| crystal | system | measured | functional | elastic-constant Debye temperature TD [K] |
|---|---|---|---|---|
| bcc Fe | Fmmm symmetry prior to relaxation | Debye temperature = 467 K (α, bcc) | MEAM (force field) | 484.2 |